Calculated properties

hexagonal TaMn6Al3As3 (P-6m2) (-3.6% biaxial strain in the (0001) plane) was studied in MACE-MPA-0 (machine-learned potential), where its average volume per atom equals 13.2 Å^3/atom.